Relaxed structures from a DFT study of these cases:
- the reaction Si* + CH3OH(g) → Si(OCH3)* + H* (on O) at a top Si atom (originally bonded to 4 O) on amorphous SiO2 with 1.4 free OH per nm²
- a top Si atom (originally bonded to 4 O) carrying 1 OCH3 (the surface has 1 H on its O atoms) on amorphous SiO2 with 1.4 free OH per nm²

They can include metastable forms and reference structures, such as a clean host or a free molecule. Learned potentials proposed many of the starting structures, and made any amorphous part.

A slab (CH12O59Si29), relaxed in r2SCAN+rVV10 with the first 34 atoms held:
101
Lattice="12.0481 0 0 -0.1842 12.0409 0 0 0 30" pbc="T T F"
H 6.495 8.504 6
H 1.397 2.37 6.221
H 5.891 4.253 6.189
H 11.44 11.547 6.235
O 0.269 11.591 6.618
O 0.771 2.226 6.933
O 8.161 3.645 7.092
H 10.633 4.226 7.212
Si 6.606 3.958 7.436
Si 6.571 8.685 7.449
Si 0.771 0.764 7.654
O 7.192 10.182 7.744
H 2.94 4.14 7.884
Si 9.444 3.98 8.027
O 5.941 2.668 8.148
O 7.549 7.546 8.092
O 5.076 8.57 8.086
O 2.237 0.405 8.21
O 6.488 5.182 8.481
O 9.145 0.083 8.704
O 11.695 0.874 8.784
O 9.067 5.368 8.81
O 3.884 10.753 8.875
O 9.703 2.679 8.951
Si 7.654 6.183 8.968
Si 7.948 10.878 9.001
Si 3.326 0.06 9.346
Si 10.2 1.178 9.301
Si 4.285 9.267 9.312
O 8.806 9.659 9.647
O 2.968 8.441 9.835
O 6.863 11.426 10.101
O 5.329 9.28 10.562
O 2.308 11.819 10.685
Si 3.04 4.293 9.376
O 4.467 1.145 9.639
Si 5.367 2.465 9.626
O 3.038 5.881 9.602
O 4.426 3.709 10.02
O 1.824 3.604 10.208
O 6.705 2.347 10.536
O 7.315 6.42 10.529
Si 2.817 7.063 10.658
O 10.4 1.075 10.88
Si 9.128 9.459 11.264
O 1.374 6.882 11.382
O 9.118 3.209 11.602
O 11.782 3.244 11.709
O 4.062 7.138 11.709
O 10.575 10.03 11.68
Si 7.069 11.551 11.699
Si 7.703 2.461 11.77
Si 1.358 3.363 11.755
O 8.964 7.931 11.776
Si 10.484 2.33 11.905
Si 7.645 7.001 11.998
Si 5.011 8.443 11.951
O 7.987 10.298 12.076
Si 1.999 0.302 12.153
O 8.174 0.866 12.166
O 1.984 1.939 12.241
O 6.415 7.92 12.541
O 0.322 11.802 12.478
O 5.765 11.85 12.598
O 1.77 4.675 12.66
Si 1.106 6.191 12.847
O 4.25 9.44 12.935
O 6.888 3.017 13.004
Si 11.28 10.707 12.998
O 7.811 5.823 13.085
O 2.872 11.752 13.227
O 10.377 1.665 13.351
O 11.634 5.899 13.357
O 0.062 9.539 13.759
Si 9.144 0.589 13.919
O 1.674 7.326 13.872
O 10.055 11.366 13.886
Si 3.6 10.502 13.961
Si 6.199 0 14.256
H 11.211 2.832 14.444
O 7.601 11.67 14.388
Si 7.148 2.655 14.578
Si 1.201 8.725 14.621
O 11.758 3.577 14.749
Si 11.165 5.073 14.694
Si 8.018 5.441 14.663
O 8.564 1.9 14.814
O 9.564 5.039 14.807
O 2.499 9.694 14.81
O 5.996 1.519 14.85
O 4.843 11.095 14.86
O 7.157 4.143 15.211
H 7.088 7.392 15.289
O 7.666 6.698 15.609
O 11.79 5.869 15.976
H 0.24 7.497 16.137
O 0.639 8.388 16.081
H -0.005 4.3 17.32
C 11.665 5.322 17.299
H 10.621 5.34 17.617
H 0.208 5.945 17.967

A slab (CH12O59Si29), relaxed in r2SCAN+rVV10 with the first 34 atoms held:
101
Lattice="12.0481 0 0 -0.1842 12.0409 0 0 0 30" pbc="T T F"
H 6.495 8.504 6
H 1.397 2.37 6.221
H 5.891 4.253 6.189
H 11.44 11.547 6.235
O 0.269 11.591 6.618
O 0.771 2.226 6.933
O 8.161 3.645 7.092
H 10.633 4.226 7.212
Si 6.606 3.958 7.436
Si 6.571 8.685 7.449
Si 0.771 0.764 7.654
O 7.192 10.182 7.744
H 2.94 4.14 7.884
Si 9.444 3.98 8.027
O 5.941 2.668 8.148
O 7.549 7.546 8.092
O 5.076 8.57 8.086
O 2.237 0.405 8.21
O 6.488 5.182 8.481
O 9.145 0.083 8.704
O 11.695 0.874 8.784
O 9.067 5.368 8.81
O 3.884 10.753 8.875
O 9.703 2.679 8.951
Si 7.654 6.183 8.968
Si 7.948 10.878 9.001
Si 3.326 0.06 9.346
Si 10.2 1.178 9.301
Si 4.285 9.267 9.312
O 8.806 9.659 9.647
O 2.968 8.441 9.835
O 6.863 11.426 10.101
O 5.329 9.28 10.562
O 2.308 11.819 10.685
Si 2.961 4.303 9.367
O 4.471 1.15 9.648
Si 5.328 2.509 9.626
O 2.997 5.891 9.575
O 4.33 3.71 9.999
O 1.735 3.651 10.228
O 7.333 6.416 10.535
O 6.589 2.606 10.624
Si 2.841 7.064 10.648
O 10.474 1.097 10.875
Si 9.119 9.476 11.289
O 1.411 6.905 11.389
O 9.128 3.243 11.551
Si 7.71 2.485 11.749
O 4.09 7.125 11.69
Si 7.092 11.595 11.677
Si 1.321 3.364 11.782
O 8.971 7.938 11.785
O 10.545 10.059 11.819
O 8.134 0.914 11.87
Si 10.434 2.324 11.928
O 11.761 3.222 11.867
Si 5.037 8.434 11.944
Si 7.655 6.99 12.012
O 7.981 10.32 12.082
Si 2.039 0.303 12.165
O 1.991 1.943 12.237
O 6.435 7.924 12.532
O 0.389 11.757 12.567
O 5.809 11.872 12.628
O 1.722 4.675 12.709
Si 1.108 6.215 12.831
O 4.269 9.435 12.922
O 7.792 5.807 13.103
Si 11.329 10.699 13.109
O 7.13 2.906 13.162
O 11.585 6.043 13.191
O 2.95 11.783 13.223
O 10.236 1.621 13.351
O 1.701 7.297 13.909
O 0.07 9.475 13.865
Si 3.678 10.522 13.946
Si 9.309 0.566 14.216
O 10.235 11.366 14.164
Si 6.278 0.004 14.259
O 7.71 11.702 14.319
Si 10.814 6.119 14.629
H 10.654 8.366 14.619
Si 7.328 2.575 14.739
O 9.611 5.054 14.729
Si 8.015 5.402 14.685
Si 1.305 8.709 14.668
O 2.556 9.727 14.794
O 10.145 7.58 14.856
O 4.924 11.086 14.859
O 6.128 1.473 14.967
O 8.709 1.802 15.183
O 7.258 4.085 15.312
H 1.073 4.222 15.377
H 8.1 7.4 15.593
O 7.561 6.605 15.657
O 11.868 5.824 15.839
H 11.568 3.787 16.144
C 0.332 4.516 16.125
O 0.812 8.382 16.16
H 0.524 7.47 16.327
H 0.808 4.553 17.102

A slab (CH12O59Si29), relaxed in r2SCAN+rVV10 with the first 34 atoms held:
101
Lattice="12.0481 0 0 -0.1842 12.0409 0 0 0 30" pbc="T T F"
H 6.495 8.504 6
H 1.397 2.37 6.221
H 5.891 4.253 6.189
H 11.44 11.547 6.235
O 0.269 11.591 6.618
O 0.771 2.226 6.933
O 8.161 3.645 7.092
H 10.633 4.226 7.212
Si 6.606 3.958 7.436
Si 6.571 8.685 7.449
Si 0.771 0.764 7.654
O 7.192 10.182 7.744
H 2.94 4.14 7.884
Si 9.444 3.98 8.027
O 5.941 2.668 8.148
O 7.549 7.546 8.092
O 5.076 8.57 8.086
O 2.237 0.405 8.21
O 6.488 5.182 8.481
O 9.145 0.083 8.704
O 11.695 0.874 8.784
O 9.067 5.368 8.81
O 3.884 10.753 8.875
O 9.703 2.679 8.951
Si 7.654 6.183 8.968
Si 7.948 10.878 9.001
Si 3.326 0.06 9.346
Si 10.2 1.178 9.301
Si 4.285 9.267 9.312
O 8.806 9.659 9.647
O 2.968 8.441 9.835
O 6.863 11.426 10.101
O 5.329 9.28 10.562
O 2.308 11.819 10.685
Si 3.039 4.295 9.376
O 4.467 1.145 9.639
Si 5.366 2.466 9.626
O 3.039 5.883 9.603
O 4.425 3.71 10.019
O 1.824 3.608 10.211
O 6.701 2.352 10.541
O 7.318 6.418 10.529
Si 2.818 7.064 10.66
O 10.399 1.073 10.879
Si 9.13 9.462 11.264
O 1.375 6.88 11.384
O 9.119 3.209 11.6
O 11.782 3.242 11.708
O 4.063 7.14 11.71
O 10.577 10.032 11.679
Si 7.069 11.552 11.699
Si 7.702 2.464 11.773
Si 1.357 3.365 11.757
O 8.967 7.934 11.775
Si 10.484 2.329 11.902
Si 7.647 7.002 11.997
Si 5.013 8.444 11.953
O 7.99 10.301 12.076
Si 2.001 0.304 12.153
O 8.172 0.868 12.166
O 1.986 1.941 12.24
O 6.42 7.924 12.538
O 0.323 11.804 12.479
O 5.766 11.851 12.599
O 1.761 4.674 12.667
Si 1.102 6.193 12.85
O 4.254 9.443 12.936
O 6.898 3.022 13.012
Si 11.282 10.708 12.998
O 7.823 5.833 13.089
O 2.874 11.754 13.226
O 10.375 1.663 13.348
O 11.627 5.907 13.359
O 0.064 9.54 13.758
Si 9.146 0.587 13.921
O 1.672 7.328 13.873
O 10.057 11.364 13.888
Si 3.603 10.504 13.962
Si 6.201 0.002 14.257
H 11.155 2.844 14.437
O 7.602 11.668 14.387
Si 7.157 2.655 14.585
Si 1.202 8.727 14.621
Si 11.153 5.093 14.703
Si 7.992 5.461 14.676
O 8.572 1.896 14.821
O 11.705 3.583 14.752
O 9.554 5.125 14.848
O 2.5 9.696 14.81
O 6.003 1.521 14.852
O 4.844 11.098 14.861
O 7.172 4.139 15.223
H 7.3 7.529 15.22
O 7.499 6.678 15.611
O 11.831 5.864 15.975
H 0.253 7.496 16.141
O 0.636 8.393 16.081
H 0.159 4.288 17.28
C 11.782 5.292 17.291
H 10.752 5.254 17.65
H 0.322 5.932 17.946

A slab (CH12O59Si29), relaxed in r2SCAN+rVV10 with the first 34 atoms held:
101
Lattice="12.0481 0 0 -0.1842 12.0409 0 0 0 30" pbc="T T F"
H 6.495 8.504 6
H 1.397 2.37 6.221
H 5.891 4.253 6.189
H 11.44 11.547 6.235
O 0.269 11.591 6.618
O 0.771 2.226 6.933
O 8.161 3.645 7.092
H 10.633 4.226 7.212
Si 6.606 3.958 7.436
Si 6.571 8.685 7.449
Si 0.771 0.764 7.654
O 7.192 10.182 7.744
H 2.94 4.14 7.884
Si 9.444 3.98 8.027
O 5.941 2.668 8.148
O 7.549 7.546 8.092
O 5.076 8.57 8.086
O 2.237 0.405 8.21
O 6.488 5.182 8.481
O 9.145 0.083 8.704
O 11.695 0.874 8.784
O 9.067 5.368 8.81
O 3.884 10.753 8.875
O 9.703 2.679 8.951
Si 7.654 6.183 8.968
Si 7.948 10.878 9.001
Si 3.326 0.06 9.346
Si 10.2 1.178 9.301
Si 4.285 9.267 9.312
O 8.806 9.659 9.647
O 2.968 8.441 9.835
O 6.863 11.426 10.101
O 5.329 9.28 10.562
O 2.308 11.819 10.685
Si 2.952 4.31 9.371
O 4.471 1.153 9.647
Si 5.324 2.515 9.626
O 2.978 5.897 9.596
O 4.325 3.717 9.993
O 1.729 3.659 10.236
O 7.31 6.422 10.526
O 6.575 2.623 10.638
Si 2.825 7.074 10.667
O 10.47 1.094 10.874
Si 9.128 9.483 11.291
O 1.4 6.926 11.425
O 9.129 3.249 11.536
Si 7.714 2.488 11.745
O 4.083 7.137 11.703
Si 7.096 11.599 11.674
O 8.134 0.918 11.849
Si 1.32 3.374 11.792
O 8.965 7.938 11.765
O 10.548 10.063 11.829
Si 10.432 2.324 11.921
O 11.76 3.216 11.867
Si 5.037 8.44 11.945
Si 7.656 6.993 11.99
O 7.978 10.319 12.083
Si 2.029 0.316 12.161
O 2.015 1.96 12.237
O 0.351 11.83 12.525
O 6.434 7.913 12.552
O 5.815 11.886 12.628
O 1.688 4.69 12.724
Si 1.076 6.229 12.866
O 4.299 9.455 12.924
O 7.799 5.79 13.064
Si 11.352 10.718 13.104
O 7.166 2.901 13.176
O 11.548 6.064 13.235
O 2.916 11.763 13.232
O 10.212 1.638 13.348
O 0.208 9.581 13.819
O 1.673 7.299 13.952
Si 3.685 10.526 13.955
Si 9.327 0.568 14.228
O 10.259 11.381 14.173
Si 6.289 0.015 14.256
O 7.722 11.708 14.314
Si 10.756 6.253 14.645
Si 7.94 5.426 14.66
O 10.216 7.772 14.669
Si 1.32 8.743 14.676
Si 7.356 2.567 14.753
O 9.542 5.203 14.846
O 2.63 9.691 14.836
O 4.938 11.099 14.859
O 6.146 1.477 14.976
H 7.032 7.424 15.061
O 8.729 1.79 15.216
O 7.278 4.076 15.324
O 7.302 6.631 15.53
H 8.886 9.102 15.481
C 9.737 8.502 15.804
O 11.781 5.973 15.9
O 0.826 8.464 16.182
H 10.529 9.159 16.16
H 11.631 5.17 16.403
H 0.53 7.56 16.366
H 9.42 7.836 16.608
